When a neutral Si-on-Sn antisite (site 3 of 3) in SnSi3 (R3) (24-atom cell) is calculated with PBE, the average outward displacement of the defect's nearest neighbors is -0.177 angstrom and the largest displacement of a host atom is 0.181 angstrom.
We ran PBE on a neutral Ge vacancy (site 1 of 2) in Ge (P43212) (24-atom cell) and found that its average outward displacement of the defect's nearest neighbors is 0.256 angstrom and its largest displacement of a host atom is 0.769 angstrom.
When neutral antisite Pt on the Pd sublattice (PtPd) in L12 Pd$_{3}$Pt (#221) (32-atom simulation cell) is calculated with PBEsol, the average outward displacement of the defect's nearest neighbors is 0.001 angstrom and the largest displacement of a host atom is 0.006 angstrom.
When a neutral N vacancy defect (VN) (next to 2 In and 4 Sc) in Sc$_{2}$InN$_{3}$ (#12) (36-atom simulation cell) is calculated with PBEsol, the average outward displacement of the defect's nearest neighbors is 0.049 angstrom and the largest displacement of a host atom is 0.138 angstrom.
We ran PBE on neutral antisite Ge on the Si sublattice (GeSi) in GeSiCSn (#156) (36-atom simulation cell) and found that its average outward displacement of the defect's nearest neighbors is 0.058 angstrom and its largest displacement of a host atom is 0.063 angstrom.
We ran r2SCAN on a neutral As vacancy defect (VAs) (next to 1 Ga and 3 In) in In$_{2}$GaAlAs$_{4}$ (#160) (32-atom simulation cell) and found that its average outward displacement of the defect's nearest neighbors is -0.167 angstrom and its largest displacement of a host atom is 0.370 angstrom.
When neutral antisite Fe on the In sublattice (FeIn) in InFeO$_{3}$ (#194) (30-atom simulation cell) is calculated with LDA, the average outward displacement of the defect's nearest neighbors is -0.219 angstrom and the largest displacement of a host atom is 0.222 angstrom.
When a neutral S vacancy defect (VS) in WMoSTe$_{3}$ (#156) (24-atom simulation cell) is calculated with r²SCAN+rVV10, the average outward displacement of the defect's nearest neighbors is 0.023 angstrom and the largest displacement of a host atom is 0.132 angstrom.
When a neutral Na vacancy defect (VNa) (site 2 of 3) in Na$_{5}$ReO$_{6}$ (#12) (36-atom simulation cell) is calculated with PBEsol, the average outward displacement of the defect's nearest neighbors is 0.067 angstrom and the largest displacement of a host atom is 0.199 angstrom.
We ran PBEsol on a neutral Pb vacancy (site 1 of 4) in Pb4SnSe4Te (Cm) (30-atom cell) and found that its average outward displacement of the defect's nearest neighbors is 0.047 angstrom and its largest displacement of a host atom is 0.203 angstrom.
We ran PBE on a neutral Sn-on-Si antisite (site 2 of 4) in SnSi7 (P-4m2) (32-atom cell) and found that its average outward displacement of the defect's nearest neighbors is 0.157 angstrom and its largest displacement of a host atom is 0.160 angstrom.
When a neutral Se vacancy in Mg3S2Se (I-4m2) (30-atom cell) is calculated with PBEsol, the average outward displacement of the defect's nearest neighbors is -0.300 angstrom and the largest displacement of a host atom is 0.303 angstrom.
We ran PBEsol on a neutral Hg vacancy defect (VHg) in CdHgPI (#25) (32-atom simulation cell) and found that its average outward displacement of the defect's nearest neighbors is -0.018 angstrom and its largest displacement of a host atom is 0.134 angstrom.
We ran PBEsol on a neutral Zr vacancy defect (Va$_{\mathrm{Zr}}$) in ZrVN$_{2}$ (#164) (36-atom supercell, -4.5% in-plane biaxial strain, (0001)-oriented in the ordered crystal's frame) and found that its average outward displacement of the defect's nearest neighbors is 0.045 angstrom and its largest displacement of a host atom is 0.127 angstrom.
We ran PBE on a neutral Ga-on-In antisite (site 3 of 4) in In4GaAs5 (Cm) (30-atom cell) and found that its average outward displacement of the defect's nearest neighbors is -0.133 angstrom and its largest displacement of a host atom is 0.154 angstrom.
When a neutral Mg vacancy in Mg2Cd3O5 (C2/m) (30-atom cell) is calculated with PBE, the average outward displacement of the defect's nearest neighbors is 0.246 angstrom and the largest displacement of a host atom is 0.302 angstrom.
We ran PBEsol on a neutral Zn vacancy (site 1 of 2) in Mg2Zn3O5 (I-4m2) (50-atom cell) and found that its average outward displacement of the defect's nearest neighbors is 0.221 angstrom and its largest displacement of a host atom is 0.235 angstrom.
We ran PBE+D3(BJ) on a neutral S vacancy defect (VS) (site 2 of 3) in Ga$_{4}$SeS$_{3}$ (#156) (32-atom supercell at -2.4% (0001) epitaxial strain) and found that its average outward displacement of the defect's nearest neighbors is -0.201 angstrom and its largest displacement of a host atom is 0.205 angstrom.
We ran r2SCAN on a neutral Zr vacancy (5-fold site) in Zr2TaNb5N5 (Pmm2) (26-atom cell) and found that its average outward displacement of the defect's nearest neighbors is 0.007 angstrom and its largest displacement of a host atom is 0.127 angstrom.
When a neutral O vacancy (6-fold site) in LiBa3Ru2O9 (P63/mmc) (30-atom cell) is calculated with PBE (remark: not the ground state), the average outward displacement of the defect's nearest neighbors is 0.037 angstrom and the largest displacement of a host atom is 0.307 angstrom.
When a neutral O vacancy defect (VO) (next to 5 Mg and 1 Zn) in Mg$_{4}$ZnO$_{5}$ (#12) (30-atom simulation cell) is calculated with r2SCAN, the average outward displacement of the defect's nearest neighbors is -0.024 angstrom and the largest displacement of a host atom is 0.458 angstrom.
When a neutral Si vacancy in Zr3SiO8 (P-43m) (48-atom cell) is calculated with r2SCAN, the average outward displacement of the defect's nearest neighbors is 0.294 angstrom and the largest displacement of a host atom is 0.294 angstrom.
When neutral antisite Se on the S sublattice (SeS) (site 4 of 6) in Mo$_{4}$S$_{6}$TeSe (#8) (24-atom simulation cell) is calculated with r²SCAN+D3(BJ), the average outward displacement of the defect's nearest neighbors is 0.026 angstrom and the largest displacement of a host atom is 0.027 angstrom.
When neutral antisite Se on the S sublattice (SeS) in WMoS$_{2}$Se$_{2}$ (#187) (24-atom simulation cell) is calculated with PBE+D3(BJ), the average outward displacement of the defect's nearest neighbors is 0.026 angstrom and the largest displacement of a host atom is 0.027 angstrom.
When neutral antisite Te on the Ge sublattice (TeGe) in rock-salt GeTe (32-atom simulation cell) is calculated with PBEsol, the average outward displacement of the defect's nearest neighbors is 0.107 angstrom and the largest displacement of a host atom is 0.107 angstrom.
We ran PBE+D3(BJ) on neutral antisite Zr on the Ti sublattice (ZrTi) in ZrTiSe$_{3}$Te (#6) (24-atom simulation cell) and found that its average outward displacement of the defect's nearest neighbors is 0.093 angstrom and its largest displacement of a host atom is 0.104 angstrom.
When a neutral In vacancy in HInO2 (Pmn21) (32-atom cell) is calculated with PBE, the average outward displacement of the defect's nearest neighbors is 0.156 angstrom and the largest displacement of a host atom is 0.237 angstrom.
When a neutral Si vacancy defect (VSi) in Co$_{3}$NiSi$_{8}$ (#221) (24-atom simulation cell) is calculated with r2SCAN, the average outward displacement of the defect's nearest neighbors is -0.009 angstrom and the largest displacement of a host atom is 0.028 angstrom.
We ran PBEsol on a neutral Rh vacancy in MnRh2O4 (Fd-3m) (28-atom cell) and found that its average outward displacement of the defect's nearest neighbors is 0.193 angstrom and its largest displacement of a host atom is 0.237 angstrom.
We ran PBEsol on a neutral As vacancy defect (VAs) in Sb$_{3}$AsSe$_{3}$ (#160) (28-atom simulation cell) and found that its average outward displacement of the defect's nearest neighbors is -0.180 angstrom and its largest displacement of a host atom is 1.115 angstrom.
We ran PBEsol on neutral antisite Hf on the Ti sublattice (HfTi) (site 2 of 2) in HfZrTi$_{2}$O$_{8}$ (#6) (24-atom simulation cell) and found that its average outward displacement of the defect's nearest neighbors is 0.059 angstrom and its largest displacement of a host atom is 0.116 angstrom.
We ran PBEsol on a neutral As-on-P antisite (next to 3 Al and 1 In) in InAl4P2As3 (R3m) (30-atom cell) and found that its average outward displacement of the defect's nearest neighbors is 0.063 angstrom and its largest displacement of a host atom is 0.068 angstrom.